Computed values

We ran DFT-r2SCAN on LaYIn [P63/mmc] and found that its average volume of lanthanum atoms by Bader partitioning is 28.7 Å3, its average volume of yttrium atoms by Bader partitioning is 20.7 Å3 and its average volume of indium atoms by Bader partitioning is 42.7 Å3.
We ran DFT-r2SCAN on SrZn2As2 [No. 139] and found that its enthalpy of formation is -0.7 eV per atom.
We ran DFT-r2SCAN on LaCuO3 [No. 127] and found that its ab-plane effective electron mass is 1.0 m₀ and its effective electron mass in the c direction is 0.68 m₀.
We ran r2SCAN+rVV10 on C14H14Mn2N2O16P2 [P-1] and found that its nearest-neighbour bond length d(Mn–O) is 2.12 Å.
We ran DFT-r2SCAN on Ca3ZnGa2 [No. 65] and found that its bare intraband plasma frequency ħω_p is 6.10 eV, its lowest unscreened intraband plasma energy over electric-field directions is 5.97 eV, its lowest volume plasmon energy Ep is 11.48 eV, its plasmonic quality factor −ε1/ε2 at 633 nm is 0.76, its fraction of incident sunlight absorbed by an opaque specimen is 32 % and its fraction of daylight transmitted by a 10-nm-thick film is 37 %.
We ran DFT-r2SCAN on PdInGa4 [No. 140] and found that its R at λ = 450 nm is 73 %, its R at λ = 550 nm is 71 %, its R at λ = 633 nm is 73 % and its R at λ = 650 nm is 73 %.
We ran DFT-r2SCAN on Gd2ReC2 [Pnma] and found that its density of states at the Fermi level with spin-orbit coupling is 0.19 per eV per atom.
When La2Pt4In3Sn [No. 115] is calculated with DFT-r2SCAN, the enthalpy of formation is -0.9 eV per atom.
We ran DFT-r2SCAN on sodium bifluoride [No. 58] and found that its mh* along c is 5.2 m₀, its effective mass of holes in the a direction is 38 m₀ and its m*h,b is 49 m₀.
When Hf2NiAsP [No. 194] is calculated with DFT-r2SCAN, the density of states at the Fermi level with spin-orbit coupling is 0.16 per eV per atom.
When K2PO2N [No. 63] is calculated with DFT-r2SCAN, the nearest-neighbour bond length d(P–O) is 1.55 Å, the nearest-neighbour bond length d(P–N) is 1.61 Å and the nearest-neighbour bond length d(K–O) is 2.67 Å.
We ran DFT-r2SCAN on PrAuAl [No. 62] and found that its average volume of praseodymium atoms by Bader partitioning is 21.3 Å3, its average volume of gold atoms by Bader partitioning is 33.0 Å3 and its average volume of aluminum atoms by Bader partitioning is 13.4 Å3.
We ran DFT-r2SCAN on SrCu4Bi [F-43m] and found that its volume is 18 Å3/atom.
When NiCr3(SO4)6 [R3] is calculated with r2SCAN+U, the volume magnetization μ0M is 0.17 T.
We ran DFT-HSE06 on bromide of Millon's base (Hg2NBr) and found that its computed band gap is 2.1 eV.
When SrCrF5 [No. 15] is calculated with r2SCAN+U, the volume is 16 Å3/atom.
When Mg3Ag2Ga3 [No. 63] is calculated with DFT-r2SCAN, the interband ε2 at 0.5 eV is 130, the interband ε2 at 0.75 eV is 73, the interband ε2 at 1 eV is 43, the interband ε2 at 1.25 eV is 34, the interband ε2 at 1.5 eV is 27 and the interband ε2 at 2 eV is 22.
We ran GW (G0W0@r2SCAN) on CaBi2O4 [No. 12] and found that its computed smallest direct gap is 3.54 eV, its quasiparticle renormalization factor Z at the VBM is 0.76, its Z(CBM) is 0.83, its computed Eg^SOC is 3.21 eV and its computed lowest direct bandgap including spin-orbit interaction is 3.47 eV.
When YHfIr [No. 62] is calculated with DFT-r2SCAN, the CIELAB lightness is 72, the a* value is 3, the yellowness (b*) is 3 and the CIELAB chroma C* is 5.
We ran r2SCAN + SOC on Cs6AuH3F2 [C2/m] and found that its valence-band spin splitting Δv is 0.00 meV, its valence-band spin-splitting constant is 0.00 eV Å, its energy separation of the spin-split conduction bands is 0.00 meV and its spin-splitting coefficient α for conduction electrons is 0.00 eV Å.
When Co2VO3(PO4) [No. 8] is calculated with r2SCAN+U shifted to the HSE06 gap, the long-wavelength limit of the optical refractive index n∞ is 2.05, the high-frequency dielectric constant ε∞ is 4.20, the refractive index at 589 nm is 2.14, the long-wavelength birefringence is 0.115, the optical birefringence at 589 nm is 0.140 and the Abbe coefficient is 13.
When body-centered cubic magnesium is calculated with DFT-r2SCAN, the volume-normalized absorption cross section of a small nanosphere in water (400–700 nm) is 4.2 μm²/μm³ and the volume-normalized absorption cross section of a small nanosphere in water (700–1350 nm) is 0.79 μm²/μm³.
We ran DFT-r2SCAN on Y2MnGa8 [No. 123] (remark: metallic, and in good metals electrons carry most of the heat) and found that its B/G is 1.55, its P-wave velocity VP is 4.60 km s⁻¹, its speed of sound (transverse waves) is 2.71 km s⁻¹, its average sound speed v_avg is 3.00 km s⁻¹, its Debye temperature (ΘD) is 338 K and its κL,min is 0.80 W/(m K).
When vacancy-ordered double perovskite cesium hexabromostannate [No. 225] is calculated with r2SCAN+rVV10, the Vzz at the Cs nucleus is 0.00 ×10²¹ V/m², the Vzz at the Sn nucleus is 0.00 ×10²¹ V/m², the Vzz at the Br nucleus is 36.4 ×10²¹ V/m², the (Vxx − Vyy)/Vzz at the Br site is 0.00, the size of the Br NMR quadrupolar coupling CQ is 272 MHz and the highest pure quadrupole resonance frequency of bromine is 136 MHz.